We ran r²SCAN+rVV10 on Cs3Bi3SnS8 (R-3m) and found that its hole mass (in the ab plane) is 1.3 m_e and its hole mass (along c) is 3.4 m_e.